Calculated properties

rhombohedral graphite (carbon), +1% strain along the [11-20] axis, no transverse cell relaxation; DFT (LDA); strain energy per atom: 2.110 meV/atom; uniaxial stress σ (positive in tension): 11.02 GPa
orthorhombic Ag5Cu (Cmmm), (001) in-plane biaxial strain of +3%, no out-of-plane cell relaxation; DFT (r2SCAN); strain energy per atom: 18.36 meV/atom; average of the two in-plane principal stresses (tension taken as positive): 5.549 GPa
tetragonal WTa2Ge2 (P4/mbm), (001) in-plane biaxial strain of +3%, no out-of-plane cell relaxation; DFT (r2SCAN) (remark: doubtful); strain energy per atom: 42.65 meV/atom
delafossite CuAlO2 (R-3m), +3% uniaxial strain along [1-100]; DFT (PBEsol); strain energy per atom: 6.633 meV/atom; uniaxial stress σ (positive in tension): 7.557 GPa